DFT results

* Pb₃Se₂Te in P3̄m1, substitutional gallium impurity at the lead site (Ga_Pb) (next to 3 Se and 3 Te), biaxial ε_∥ = -1.5% in (0001) ({111} in cubic indices), 16.7% Ga: GGA-PBEsol calculated energy gap between occupied and unoccupied states 0.000 eV